Compound & System & Theory & Remark & log₁₀ of the equilibrium fractional surface coverage of the undissociated molecule at 250 °C, reactions excluded \\
\hline
methylated amorphous SiO2 (a model of SiOCH), with 2.8 Si-CH3 and 1.4 OH per nm² & butanal adsorbed, 1.45 nm² cell, gas at 10 Pa & transition-state theory on optB88-vdW//r2SCAN+rVV10 & not checked against measurements; one patch of a glass that a learned potential made; the slab may have a lower form & -4.3 \\
bare Ru(0001) & bis(2,4-dimethylpentadienyl)ruthenium adsorbed on a full inhibitor layer of aniline (bound by aniline → C6H6N* + ½ H2; 1.9 per nm²), 1.57 nm² cell, gas at 10 Pa & transition-state theory on rev-vdW-DF2//r2SCAN+rVV10 & not checked against measurements; with estimated vibrations & -7.1 \\
amorphous Si3N4 with 4.3 NH2 and 4.3 NH per nm² & RuO4 adsorbed on a full inhibitor layer of hexafluoroacetylacetone (enol) (bound by Hhfac + NH2* → C5HO2F6* + NH3; 1.7 per nm²), less one molecule per cell,, 1.16 nm² cell, gas at 10 Pa & transition-state theory on HSE06-D3(BJ)//r2SCAN+rVV10 & not checked against measurements; one patch of a glass that a learned potential made; the slab has a lower form; with estimated vibrations & -5.9 \\
bare (110) face of tungsten & HfCl4 adsorbed on a full inhibitor layer of 2,2,6,6-tetramethyl-3,5-heptanedione (enol) (bound by Hthd → C11H19O2* + ½ H2; 1.3 per nm²), less one molecule per cell,, 1.48 nm² surface unit cell, gas-phase pressure of 10 Pa & transition-state theory on optB88-vdW//r2SCAN+rVV10 & not checked against measurements; with estimated vibrations & 0.0 \\